[DFT (LDA)] FeCoNi4S8 (space group I-4m2), S-site Bi (next to 1 Co and 3 Ni), 1/16 substitution (remark: doubtful: it includes the strain energy of another functional's geometry): substitution energy E_sub = 1.77 eV
[hybrid DFT (HSE06)] TaPd (space group P4/nmm), Ta-site Sb, 1/16 substitution: substitution energy E_sub = 0.22 eV
[vdW-DF2] β′-molybdic oxide (space group P21/c), Mo-site Lu (site 1 of 2), 1/8 substitution (remark: doubtful: it includes the strain energy of another functional's geometry): substitution energy E_sub = 1.63 eV
[N12] Hf6RhSn2 (space group P-62m), Hf-site Nb (13-fold site), 1/18 substitution: substitution energy E_sub = 0.44 eV
[PET-OMat-S (machine-learned potential)] Ca2Pt6Si3 (space group P31m), Sn substituting for Si, 1 in 9: substitution energy E_sub = 1.05 eV
[DFT (r2SCAN)] Pd14ZnAs (space group Amm2), Pd-site Ag (site 1 of 7), 1/28 substitution: substitution energy E_sub = -0.22 eV
[hybrid DFT (HSE06)] InAl3B4As8 (space group Cm), As-site Sb (site 6 of 8), 1/24 substitution: substitution energy E_sub = 0.16 eV
[MS0] Ta2W2SSe7 (space group P3m1), Se-site Bi (site 3 of 7), 1/21 substitution (remark: doubtful: it includes the strain energy of another functional's geometry): substitution energy E_sub = 2.41 eV
[DFT (r2SCAN)] CdSnPSb (space group I212121), Sn-site Fe, 1/8 substitution: substitution energy E_sub = 1.11 eV
[hybrid DFT (HSE06)] In4AlP4Sb (space group I-4m2), As substituting for P (next to 4 In), 1 in 12 (remark: doubtful: it includes the strain energy of another functional's geometry): substitution energy E_sub = -0.05 eV
[DFT (r2SCAN)] fergusonite LuNbO4 (space group C2/c), Sb substituting for Nb, 1 in 4 (remark: doubtful: it includes the strain energy of another functional's geometry): substitution energy E_sub = 5.18 eV
[DFT (LDA)] MgCd5S6 (space group P3m1), S-site Te (site 2 of 6), 1/18 substitution (remark: doubtful: it includes the strain energy of another functional's geometry): substitution energy E_sub = 0.85 eV
[r2SCAN+rVV10] VSnO2 (space group R-3m), Sn-site In, 1/7 substitution (remark: doubtful: the cells may differ in a second way, such as a distortion that only some of them made, so their differences needn't come from the stated change): substitution energy E_sub = -0.67 eV
[PET-MAD-S 1.6+D3(BJ) (machine-learned potential)] Sb2Se2Te (space group R3m), Sb-site P (next to 3 Se and 3 Te), 1/14 substitution: substitution energy E_sub = 0.83 eV
[hybrid DFT (HSE06)] Y4C5 (space group Pbam), Y-site Hf (5-fold site), 1/16 substitution: substitution energy E_sub = -0.54 eV
[DFT (r2SCAN)] YZnGa2 (space group P4/mmm), Y-site Lu, 1/8 substitution: substitution energy E_sub = 0.09 eV